Calculated properties

Calculations on a surface Cu atom (bonded to 9 Cu, and to Cl and Mo of the adsorbate; 0.1 Å above the adsorbate-free surface's top heavy atom; one of 2 alike) beside intact adsorbed MoCl5 on bare Cu(111) slab (coverage 1.14 per nm²) with r2SCAN+rVV10 yield a d_min(Cu–Cu) of 2.50 angstrom, a largest bond length d(Cu–Cu) of 2.56 angstrom, a copper–chlorine bond distance to the adsorbate of 2.33 angstrom and a copper–molybdenum bond distance to the adsorbate of 2.97 angstrom.